DFT results

| compound | space group | functional | remark | mixing energy relative to Hf$_{2}$Zr$_{2}$CN$_{3}$ and Hf$_{2}$Zr$_{2}$SiN$_{3}$ in the R$\bar{3}$m structure [meV/atom] |
|---|---|---|---|---|
| Hf$_{4}$Zr$_{4}$SiCN$_{6}$ | P2/m, No. 10 | PBEsol | doubtful: it includes the strain energy of another functional's geometry | 114.6 |